Computed values

Crystal, Space group, Method, Calculated bandgap energy [eV], measured
Rb2TeBr2F4, I4/mmm, r2SCAN+rVV10, 2.47, -
RbHg2F6, P4/m, r2SCANh, 0.00, -
RbAgCl3, I4/mmm, HSE06, 0.00, -
BaBiO2I, C2/m, HSE06, 4.25, -
ThPdSn, P6_3mc, r²SCAN, 0.00, -
Na2CaSbH, P4/mmm, DD-r2SCANH with spin-orbit coupling, 1.37, -
KPtTe2, C2/m, HSE06, 1.09, -
CaY2HfO6, R3, HSE06, 6.20, -
Cs3PdAuO4, P1, r2SCAN+rVV10, 1.60, -
full-Heusler YPd2Pb, -, r²SCAN, 0.00, "band gap = 0 eV (BiF3 type, a metal, no gap)"
Na2CdSe2, P2/m, DD-r2SCANH with spin-orbit coupling, 2.55, -
Cs2MgSi4, F-43m, r²SCAN, 2.03, -
Sb2O5, C2/c, PBE, 0.54, Sb2O5 (phase not stated): band gap = 3.0 eV (anodic passive film on the metal)
K2MgCl2F2, I4/mmm, DD-r2SCANH, 9.73, -
Li2AlCrS4, P2/m, PBE, 1.65, -
KCu3Te2, C2/m, r2SCAN+rVV10, 0.90, -